According to SevenNet-l3i5 (machine-learned potential), PtAu5 in Cmmm (-3.6% biaxial strain in the (100) plane, other dimensions held) has a lowest zone-center optical phonon frequency (negative if imaginary) of 70.13 cm-1. At the r2SCAN level, Br2 Cd1 Cl1 Na1 in P2_1/m shows a lowest zone-center optical phonon frequency (negative if imaginary) of 42.03 cm-1, an ε∞ (isotropic average) of 3.136 and a direction-averaged n(0) of 1.771. According to PET-OMAD-S (machine-learned potential), As4 Be1 Sn2 Zn1 in I-42m has a lowest zone-center optical phonon frequency (negative if imaginary) of 65.97 cm-1, an average lattice thermal conductivity at 300 K of 17.26 W/(m·K), a 300 K lattice thermal conductivity (LTC) transverse to the c axis of 18.27 W/(m·K), a κL,c(300 K) of 15.24 W/(m·K) and an average lattice thermal conductivity of the isotopically pure crystal at 300 K of 17.95 W/(m·K). According to PBEsol, Al1 Pd2 Ta1 in P4/mmm (+2% biaxial strain in (001), no Poisson relaxation) has a lowest zone-center optical phonon frequency (negative if imaginary) of 108.0 cm-1. According to r2SCAN+D3(BJ), N6 Zn1 in P2_1/c (+1.5% strain applied along the [010] axis) has a lowest zone-center optical phonon frequency (negative if imaginary) of 31.22 cm-1. According to MACE-MPA-0 (machine-learned potential), O2 S3 Sb2 Sr2 in C2/m has a lowest zone-center optical phonon frequency (negative if imaginary) of -61.28 cm-1. According to EAM (force field), B2 PdAl (+1.2% (001) biaxial strain) has a lowest zone-center optical phonon frequency (negative if imaginary) of 204.0 cm-1. According to PET-OMat-S (machine-learned potential), Al1 Hf2 N3 in Immm has a lowest zone-center optical phonon frequency (negative if imaginary) of 132.5 cm-1. According to r2SCAN, hexagonal WN in P-6m2 (+5.4% shear deformation between [1-100] and [11-20]) has a lowest zone-center optical phonon frequency (negative if imaginary) of 435.3 cm-1. At the HSE06 level, C2 Si2 Ta1 V3 in P3m1 shows a lowest zone-center optical phonon frequency (negative if imaginary) of 122.2 cm-1. At the PBEsol level, Ba3Y4O9 in R-3 (on the lattice of Ba3In4O9) shows a lowest zone-center optical phonon frequency (negative if imaginary) of -169.9 cm-1, an ε∞ (isotropic average) of 4.398, a direction-averaged n(0) of 2.097 and a linear birefringence (e-ray index minus o-ray index) of 0.027. At the PET-OMAD-S (machine-learned potential) level, Al1 In4 P4 Sb1 in Imm2 (-0.75% strain applied along the [010] axis) shows a lowest zone-center optical phonon frequency (negative if imaginary) of 38.95 cm-1. At the r2SCAN level, Ni1 Rh4 in I4/m (10 GPa) shows a lowest zone-center optical phonon frequency (negative if imaginary) of 166.8 cm-1. According to r2SCAN+D3(BJ), Ga7AlS8 in P3m1 (-0.5% uniaxial strain along [11-20]) has a lowest zone-center optical phonon frequency (negative if imaginary) of 15.30 cm-1. At the rVV10 level, InSeH in P-1 (on the lattice of AuSeH) shows a lowest zone-center optical phonon frequency (negative if imaginary) of -300.9 cm-1. At the HSE06 level, Ag2 Ga1 In1 Te4 in I-4 shows a lowest zone-center optical phonon frequency (negative if imaginary) of 32.53 cm-1. At the PBEsol level, In3 Ru1 in P4_2/mnm (+2.4% strain applied along the [110] axis) shows a lowest zone-center optical phonon frequency (negative if imaginary) of 49.80 cm-1. According to HSE06, B1 In2 La1 Rh2 in P4/mmm has a lowest zone-center optical phonon frequency (negative if imaginary) of 82.51 cm-1. According to PET-OMat-S (machine-learned potential), Sc4Ga3N7 in R3m has a lowest zone-center optical phonon frequency (negative if imaginary) of -107.2 cm-1. At the AM05 level, Pd2 Ti1 in I4/mmm (-3% strain applied along the [001] axis) shows a lowest zone-center optical phonon frequency (negative if imaginary) of 148.8 cm-1. At the PBEsol level, Ag1 W4 in I4/m shows a lowest zone-center optical phonon frequency (negative if imaginary) of 121.9 cm-1, a basal-plane resistivity due to electron-phonon scattering at 300 K of 40.09 μΩ-cm, a c-axis ρe-ph at 300 K of 26.03 μΩ-cm, an electron-phonon mass enhancement parameter λ of 0.691 and an electron MFP at 300 K of 3.440 nm. According to PBEsol, Cu1 In3 Sb2 Te2 in P-4m2 (-3% strain applied along the [100] axis) has a lowest zone-center optical phonon frequency (negative if imaginary) of 31.07 cm-1. According to LDA, Cr1 Mo2 S2 Se4 in P3m1 (remark: not the ground state; doubtful) has a lowest zone-center optical phonon frequency (negative if imaginary) of 10.92 cm-1. At the HISS level, TaCrN in P4/nmm (on the lattice of ZrCrN) shows a lowest zone-center optical phonon frequency (negative if imaginary) of 98.36 cm-1. At the HSE06 level, InCuS2 in P3m1 shows a lowest zone-center optical phonon frequency (negative if imaginary) of 73.21 cm-1. At the r2SCAN level, Al3 B1 N4 in P-43m (+1% biaxial strain in (110), no Poisson relaxation) shows a lowest zone-center optical phonon frequency (negative if imaginary) of 347.2 cm-1, an ε∞ (isotropic average) of 4.522 and a direction-averaged n(0) of 2.127. According to PBEsol, Bi1 Cl2 La1 O2 in P4mm has a lowest zone-center optical phonon frequency (negative if imaginary) of 71.42 cm-1, an ε∞ (isotropic average) of 5.420, an average lattice thermal conductivity at 300 K of 3.028 W/(m·K), a 300 K lattice thermal conductivity (LTC) transverse to the c axis of 3.920 W/(m·K), a κL,c(300 K) of 1.243 W/(m·K) and an average lattice thermal conductivity of the isotopically pure crystal at 300 K of 3.051 W/(m·K). According to MACE-MPA-0 (machine-learned potential), Au1 Ba1 Ga1 Zn2 in Imm2 has a lowest zone-center optical phonon frequency (negative if imaginary) of 21.50 cm-1. At the PBEsol level, Ta8Ga in I4/mmm shows a lowest zone-center optical phonon frequency (negative if imaginary) of 65.94 cm-1. According to rVV10, P1 Te1 in I4/mmm has a lowest zone-center optical phonon frequency (negative if imaginary) of -30.26 cm-1. At the r2SCAN level, Ge2 N8 Si1 Sn3 in R3m shows a lowest zone-center optical phonon frequency (negative if imaginary) of 94.52 cm-1, an average lattice thermal conductivity at 300 K of 19.04 W/(m·K), a 300 K lattice thermal conductivity (LTC) transverse to the c axis of 17.58 W/(m·K), a κL,c(300 K) of 21.95 W/(m·K) and an average lattice thermal conductivity of the isotopically pure crystal at 300 K of 19.74 W/(m·K). At the PBEsol level, Zr4NiSn in I422 shows a lowest zone-center optical phonon frequency (negative if imaginary) of 21.06 cm-1, a basal-plane resistivity due to electron-phonon scattering at 300 K of 220.8 μΩ-cm, a c-axis ρe-ph at 300 K of 78.71 μΩ-cm, an electron-phonon mass enhancement parameter λ of 0.907 and an electron MFP at 300 K of 1.586 nm.